Simulation summary

Cl-covered Si(001)-2×1, strained by +1.5% in its plane, reaction GeH4(g) + Cl* → H* + GeH3Cl(g) (exchange with a surface group; the two bonds swap partners) at a surface Si atom, 2.44 nm² cell by rev-vdW-DF2//r2SCAN+rVV10 (remark: not checked against measurements) → adsorption energy before reaction (negative if bound) -0.13 eV, reaction energy (from the separated reactants to the separated products) 0.26 eV, reaction energy (from the separated reactants to the adsorbed products, before desorption) 0.19 eV, desorption energy of the gaseous product 0.07 eV
silanol-terminated alpha-cristobalite SiO2 (101) surface, 4.9 OH nm⁻², all single silanols, etch step (*CH2)2(*O)SiF + H(g) → (*CH2)(*O)SiHF + *CH2• (H• breaking the Si-C back bond, from the Si side; CH2 in place of two of the site's O neighbours), 1.63 nm² cell by r2SCAN+rVV10 (remark: not checked against measurements) → adsorption energy before reaction (negative if bound) -0.07 eV, reaction energy (from the separated reactants to the product) 0.06 eV